Computed values

V_O–N complex near the a-Al2O3/β-Ga2O3(-201) interface, d_int = 1.1 Å (in a-Al2O3, from interface #1) | TASK (remark: one site in one model; shallow levels aren't counted) | stable charge with the Fermi level at the VBM of β-Ga2O3 2 e | stable charge with the Fermi level at the CBM of β-Ga2O3 -1 e